First-principles data

AlRhZrO5 (P-1) | DFT (r2SCAN) | density: 5.37 g/cm^3 | energy above the lowest-energy combination of other phases: 146 meV atom⁻¹ | E_coh per atom: 6.20 eV atom⁻¹
Mg2InO4 (P21/m) | DFT (r2SCAN) | density: 4.63 g/cm^3 | energy above the lowest-energy combination of other phases: 105 meV atom⁻¹ | E_coh per atom: 4.71 eV atom⁻¹
Cu2AgP2 (P1) | r²SCAN+rVV10 | density: 6.43 g/cm^3 | energy above the lowest-energy combination of other phases: 69 meV atom⁻¹ | E_coh per atom: 3.75 eV atom⁻¹ | N(E_F): 0.22 per eV per atom
Sn3O5Te (P2/m) | r²SCAN+rVV10 | density: 6.66 g/cm^3 | energy above the lowest-energy combination of other phases: 39 meV atom⁻¹ | E_coh per atom: 4.64 eV atom⁻¹ | N(E_F): 0.07 per eV per atom
RbBaNiIrO6 (R-3m) | r²SCAN+U | density: 6.84 g/cm^3 | energy above the lowest-energy combination of other phases: 20 meV atom⁻¹
Zr6AlGe (P42) | DFT (r2SCAN) | density: 6.24 g/cm^3 | energy above the lowest-energy combination of other phases: 52 meV atom⁻¹ | E_coh per atom: 5.61 eV atom⁻¹ | N(E_F): 0.94 per eV per atom
Sn2MoO4 (P21/c) | r²SCAN+rVV10 | density: 6.61 g/cm^3 | energy above the lowest-energy combination of other phases: 51 meV atom⁻¹ | E_coh per atom: 5.19 eV atom⁻¹ | N(E_F): 0.13 per eV per atom
Al7C (P21/c) | DFT (r2SCAN) | density: 2.78 g/cm^3 | energy above the lowest-energy combination of other phases: 73 meV atom⁻¹ | E_coh per atom: 4.09 eV atom⁻¹ | N(E_F): 0.24 per eV per atom